Calculated properties

1. Ti5FeZn4 (P4/mmm): r2SCAN meta-GGA mean spins within spheres (Fe) 1.64 μB
2. AuZn<sub>13</sub> (C2/m): r2SCAN meta-GGA mean Bader charge (Au) -1.03 e, mean Bader charge (Zn) 0.08 e
3. CsLiPu2F8 (P2/m): r2SCAN meta-GGA site moments (Pu) 4.41 μB
4. AlCa<sub>4</sub>Sn<sub>8</sub> (Pmm2): r2SCAN meta-GGA volume 28 Å³ per atom